Calculated properties

| Formula | System | Functional | Remark | Result |
|---|---|---|---|---|
| gas-phase reaction SiH3Cl → SiH2Cl + H | - | ωB97M-V//PBE0-D3(BJ) | not checked against measurements | 298 K enthalpy of reaction 386.1 kJ/mol |
| the gas-phase reaction BiH2(NHMe) → BiH + MeNH2 | - | PBE0-D3(BJ) | not checked against measurements; spin-orbit coupling is treated only roughly | molar enthalpy of reaction, Δ_rH_m, at 298 K -18.7 kJ/mol; reaction entropy change at 298 K, 1 bar 129 J/(mol K) |
| gas-phase reaction CH3CH(CH3)NCCH2 → CH3CHCH2 + CH2CNH | - | ωB97M(2)//PBE0-D3(BJ) | not checked against measurements | 298 K enthalpy of reaction 88.1 kJ/mol |
| gas-phase reaction Zn(NEt2)2 → ZnH(NEt2) + EtN=CHMe | - | PBE0-D3(BJ) | not checked against measurements | molar enthalpy of reaction, Δ_rH_m, at 298 K 94.8 kJ/mol; reaction entropy change at 298 K, 1 bar 187 J/(mol K) |
| gas-phase reaction Cu(dmap)2 + HF → CuF(dmap) + Hdmap | dmap: 1-dimethylamino-2-propoxo | PBE0-D3(BJ) | not checked against measurements | molar enthalpy of reaction, Δ_rH_m, at 298 K 43.9 kJ/mol; reaction entropy change at 298 K, 1 bar 74 J/(mol K) |
| gas-phase reaction Si(NHiPr)(NMe2)3 → Si(NH2)(NMe2)3 + propene | - | ωB97M(2)//PBE0-D3(BJ) | not checked against measurements | molar enthalpy of reaction, Δ_rH_m, at 298 K 72.9 kJ/mol |
| the gas-phase silylation Ir(EtCp)(chd) + SiH4 → Ir(SiH3)(chd) + EtCpH | EtCpH: 1-ethylcyclopentadiene, chd: 1,3-cyclohexadiene | ωB97M-V//ωB97X-D3(BJ) | not checked against measurements | H(products) − H(reactants) at 298 K 216.0 kJ/mol; molar Gibbs energy change on reaction at 100 °C and a pressure of 1 bar 193.2 kJ/mol; molar Gibbs energy change on reaction at 200 °C and a pressure of 1 bar 187.1 kJ/mol; molar Gibbs energy change on reaction at 300 °C and a pressure of 1 bar 180.9 kJ/mol; molar Gibbs energy change on reaction at 400 °C and a pressure of 1 bar 174.8 kJ/mol |
| gas-phase ligand-exchange reaction NbCl₅ + BH₃ → NbHCl₄ + BH₂Cl | - | CCSD(T)//ωB97X-D3(BJ) | not checked against measurements | H(products) − H(reactants) at 298 K 3.3 kJ/mol |
| the gas-phase reaction Ca(dmap)2 + H2O → Ca(OH)(dmap) + Hdmap | dmap: 1-dimethylamino-2-propoxo | PBE0-D3(BJ) | not checked against measurements | molar enthalpy of reaction, Δ_rH_m, at 298 K 50.1 kJ/mol; reaction entropy change at 298 K, 1 bar 44 J/(mol K) |
| gas-phase reaction cyclo[CH(CH3)CH2CH2CH2CH2] → cyclo[CH2CH2CH2CH2CH] + CH3 | - | ωB97M-V//PBE0-D3(BJ) | - | 298 K enthalpy of reaction 360.3 kJ/mol |
| gas-phase ligand exchange Pt(MeCp)(CH3)3 + AlCl3 → Pt(CH3)3Cl + Al(MeCp)Cl2 | - | PBE0-D3(BJ)//ωB97X-D3(BJ) | not checked against measurements | H(products) − H(reactants) at 298 K 85.5 kJ/mol |
| gas-phase reaction SbH2Cl → SbH + HCl | - | CCSD(T)//PBE0-D3(BJ) | not checked against measurements | molar enthalpy of reaction, Δ_rH_m, at 298 K 137.5 kJ/mol |
| gas-phase reaction AlH(CH3)Cl → AlH(CH3) + Cl | - | PBE0-D3(BJ) | not checked against measurements | 298 K enthalpy of reaction 495.5 kJ/mol; ΔS at 298 K and 1 bar 123 J/(mol K) |
| gas-phase reaction Y(nPr)3 → YH(nPr)2 + propene | - | CCSD(T)//PBE0-D3(BJ) | not checked against measurements | molar enthalpy of reaction, Δ_rH_m, at 298 K 103.2 kJ/mol |
| the gas-phase reaction ZnMe(NHEt) → ZnMe(NH2) + C2H4 | - | r2SCAN-D4//PBE0-D3(BJ) | not checked against measurements | molar enthalpy of reaction, Δ_rH_m, at 298 K 66.3 kJ/mol |
| the gas-phase reaction Cu(dmap)2 → Cu(dmap) + dmap | dmap: 1-dimethylamino-2-propoxide | RPBE//PBE0-D3(BJ) | not checked against measurements | 298 K enthalpy of reaction 244.9 kJ/mol |